When trigonal Cs2H3Rb [P-3m1] is calculated with r²SCAN, the calculated VBM–CBM gap is 2.79 eV. When monoclinic Ca2Fe3O9Y [P21/c] is calculated with r2SCAN+U, the calculated VBM–CBM gap is 0.45 eV.